We ran LAK on r²SCAN geometries on an In atom (neighbours O at 2.11, 2.11, 2.13 and 2.17 Å; H at 1.88 Å; nearest metal Ga at 3.06 Å; 1.88 Å from the defect) at an O vacancy holding one H (charge +1; as H on metal; the missing O was bonded to 2 In and 1 Ga; nearest metals In at 2.0 Å, In at 2.1 Å, Ga at 3.0 Å, In at 3.3 Å and Zn at 3.3 Å) in amorphous multicomponent oxide with In, Ga and Zn cations in a mole ratio of 1:2:1 (remark: such values missed their lab check, which had only other elements; a learned potential made the glass) and found that its ¹¹⁵In nuclear quadrupole coupling constant (C_Q) is 164 MHz and its quadrupolar asymmetry parameter η_Q is 0.63. When an In atom (bonded to 5 O; to 6 O without the defect; 2.20 Å from the defect) at an O vacancy (charge +2; the missing O was bonded to 1 In, 2 Ga and 1 Zn; nearest metals In at 2.2 Å, Ga at 2.2 Å, Ga at 2.4 Å, Zn at 3.1 Å and Ga at 3.2 Å) in amorphous multicomponent oxide with In, Ga and Zn cations in a mole ratio of 4:2:3 is calculated with LAK on r²SCAN geometries (remark: such values missed their lab check, which had only other elements; a learned potential made the glass; the structure isn't a minimum in HSE06), the ¹¹⁵In nuclear quadrupole coupling constant (C_Q) is 232 MHz. When an In atom (bonded to 6 O; 3.49 Å from the defect) at an O vacancy holding one H (charge +1; as H on metal; the missing O was bonded to 2 In and 1 Ga; nearest metals Ga at 1.9 Å, In at 2.1 Å, In at 2.5 Å, Ga at 3.5 Å and In at 3.5 Å) in amorphous InGaZnO4 cooled from the melt at 270 K/ps is calculated with DFT (r2SCAN) (remark: such values missed their lab check, which had only other elements; a learned potential made the glass), the ¹¹⁵In nuclear quadrupole coupling constant (C_Q) is -211 MHz and the quadrupolar asymmetry parameter η_Q is 0.62. We ran LAK on r²SCAN geometries on an In atom (bonded to 6 O; 3.57 Å from the defect) at interstitial H (charge +1; as a hydroxyl; nearest metals Ga at 2.5 Å, Ga at 2.6 Å, Ga at 2.6 Å, In at 2.8 Å and In at 2.9 Å) in amorphous In-Ga oxide (In:Ga = 2:1) (remark: such values missed their lab check, which had only other elements; a learned potential made the glass; the sign means little, as η is near 1) and found that its ¹¹⁵In nuclear quadrupole coupling constant (C_Q) is -239 MHz. When an In atom (bonded to 6 O; 2.95 Å from the defect) at an O vacancy holding two H (charge +2; as one H on metal and a hydroxyl; the missing O was bonded to 1 In and 2 Ga; nearest metals Ga at 1.7 Å, Ga at 2.2 Å, In at 2.4 Å, In at 3.2 Å and Ga at 3.4 Å) in amorphous oxide of In and Ga in the atomic ratio 3:1 is calculated with DFT (r2SCAN) (remark: such values missed their lab check, which had only other elements; a learned potential made the glass; includes a lasting rearrangement of the glass), the ¹¹⁵In nuclear quadrupole coupling constant (C_Q) is -278 MHz and the quadrupolar asymmetry parameter η_Q is 0.08. We ran DFT (r2SCAN) on an In atom (bonded to 6 O at 2.14 to 2.28 Å) in amorphous In-Ga-Zn oxide (In:Ga:Zn = 4:1:1) (defect-free, quenched sample 2) (remark: such values missed their lab check, which had only other elements; a learned potential made the glass) and found that its ¹¹⁵In nuclear quadrupole coupling constant (C_Q) is -157 MHz and its quadrupolar asymmetry parameter η_Q is 0.62. When an In atom (bonded to 6 O; 3.94 Å from the defect) at an O vacancy holding one H (charge +1; as H on metal; the missing O was bonded to 2 Ga and 1 Zn; nearest metals Ga at 1.9 Å, Zn at 1.9 Å, Ga at 2.4 Å, Ga at 2.4 Å and Ga at 3.4 Å) in amorphous multicomponent oxide with In, Ga and Zn cations in a mole ratio of 2:1:1 is calculated with LAK on r²SCAN geometries (remark: such values missed their lab check, which had only other elements; a learned potential made the glass), the ¹¹⁵In nuclear quadrupole coupling constant (C_Q) is -178 MHz. When an In atom (bonded to 5 O; 3.95 Å from the defect) at an O vacancy holding one H (charge -1; as H on metal; the missing O was bonded to 3 In; nearest metals In at 1.8 Å, In at 1.9 Å, In at 2.2 Å, In at 3.5 Å and In at 3.5 Å) in In2O3 (amorphous) is calculated with HSE06 on r²SCAN geometries (remark: such values missed their lab check, which had only other elements; a learned potential made the glass; it may ionize in a larger cell; metals trap two of the electrons, and in HSE06 such forms are almost never as stable as charge +1), the ¹¹⁵In nuclear quadrupole coupling constant (C_Q) is 237 MHz. When an In atom (bonded to 5 O and 1 H; to 6 O without the defect; 2.15 Å from the defect) at interstitial H (charge -1; as H on metal; nearest metals In at 1.8 Å, In at 2.1 Å, In at 2.9 Å, In at 2.9 Å and In at 3.2 Å) in amorphous multicomponent oxide with In, Ga and Zn cations in a mole ratio of 10:1:1 is calculated with HSE06 on r²SCAN geometries (remark: such values missed their lab check, which had only other elements; a learned potential made the glass; usually not the lowest form at this charge), the ¹¹⁵In nuclear quadrupole coupling constant (C_Q) is 185 MHz. We ran DFT (r2SCAN) on an In atom (bonded to 6 O; 2.98 Å from the defect) at an O vacancy holding two H (charge 0; as two H on metals; the missing O was bonded to 2 In and 1 Zn; nearest metals Zn at 1.9 Å, In at 2.0 Å, In at 2.1 Å, In at 3.1 Å and In at 3.4 Å) in amorphous oxide of In and Zn in the atomic ratio 1:1 (remark: such values missed their lab check, which had only other elements; a learned potential made the glass; includes a lasting rearrangement of the glass) and found that its ¹¹⁵In nuclear quadrupole coupling constant (C_Q) is 103 MHz and its quadrupolar asymmetry parameter η_Q is 0.81. We ran HSE06 on r²SCAN geometries on an In atom (bonded to 5 O at 2.08 to 2.31 Å) in amorphous multicomponent oxide with In, Ga and Zn cations in a mole ratio of 1:1:4 (defect-free, quenched sample 2) (remark: such values missed their lab check, which had only other elements; a learned potential made the glass) and found that its ¹¹⁵In nuclear quadrupole coupling constant (C_Q) is -224 MHz. When an In atom (bonded to 5 O and 1 H; to 5 O without the defect; 2.23 Å from the defect) at an O vacancy holding two H (charge 0; as two H on metals; the missing O was bonded to 1 In and 3 Zn; nearest metals Zn at 1.9 Å, Zn at 1.9 Å, In at 2.1 Å, Zn at 2.2 Å and In at 3.6 Å) in amorphous In-Ga-Zn oxide (In:Ga:Zn = 5:1:6) is calculated with LAK on r²SCAN geometries (remark: such values missed their lab check, which had only other elements; a learned potential made the glass), the ¹¹⁵In nuclear quadrupole coupling constant (C_Q) is 162 MHz. When an In atom (bonded to 6 O; 2.72 Å from the defect) at interstitial H (charge -1; as a hydroxyl; nearest metals Zn at 2.4 Å, Zn at 2.4 Å, In at 2.7 Å, In at 2.7 Å and Ga at 2.7 Å) in amorphous multicomponent oxide with In, Ga and Zn cations in a mole ratio of 5:1:3 is calculated with LAK on r²SCAN geometries (remark: such values missed their lab check, which had only other elements; a learned potential made the glass; it may ionize in a larger cell; metals trap two of the electrons, and in HSE06 such forms are almost never as stable as charge +1), the ¹¹⁵In nuclear quadrupole coupling constant (C_Q) is 138 MHz. We ran HSE06 on r²SCAN geometries on an In atom (bonded to 4 O; 2.52 Å from the defect) at interstitial H (charge -1; as H on metal; nearest metals Ga at 1.6 Å, In at 2.5 Å, Zn at 3.3 Å, Zn at 3.3 Å and In at 3.3 Å) in amorphous multicomponent oxide with In, Ga and Zn cations in a mole ratio of 2:2:1 (remark: such values missed their lab check, which had only other elements; a learned potential made the glass; usually not the lowest form at this charge; the sign means little, as η is near 1) and found that its ¹¹⁵In nuclear quadrupole coupling constant (C_Q) is -249 MHz. When an In atom (bonded to 6 O at 2.14 to 2.45 Å) in amorphous multicomponent oxide with In, Ga and Zn cations in a mole ratio of 3:1:2 (defect-free, quenched sample 2) is calculated with HSE06 on r²SCAN geometries (remark: such values missed their lab check, which had only other elements; a learned potential made the glass), the ¹¹⁵In nuclear quadrupole coupling constant (C_Q) is 229 MHz.